{"formula": "Mg2HfCo9", "sg": "No. 166", "xc": "r2SCAN meta-GGA", "abs(m_spin) on Hf (SOC) [Bohr magnetons]": 0.37, "net spin magnetisation including spin-orbit coupling [μB per formula unit]": 13.80}
{"formula": "YMn6Sn6", "sg": "P6/mmm", "xc": "r2SCAN meta-GGA", "abs(m_spin) on Y (SOC) [Bohr magnetons]": 0.25, "abs(m_spin) on Mn (SOC) [Bohr magnetons]": 3.71, "net spin magnetisation including spin-orbit coupling [μB per formula unit]": 20.54}
{"formula": "Rb3AmP2S8", "sg": "P21", "xc": "r2SCAN+rVV10", "abs(m_spin) on Am (SOC) [Bohr magnetons]": 5.68, "net spin magnetisation including spin-orbit coupling [μB per formula unit]": 5.83}
{"formula": "CeEu2TaO6", "sg": "P21/c", "xc": "r2SCAN+U", "abs(m_spin) on Ce (SOC) [Bohr magnetons]": 0.96, "abs(m_spin) on Eu (SOC) [Bohr magnetons]": 6.63, "net spin magnetisation including spin-orbit coupling [μB per formula unit]": 14.94}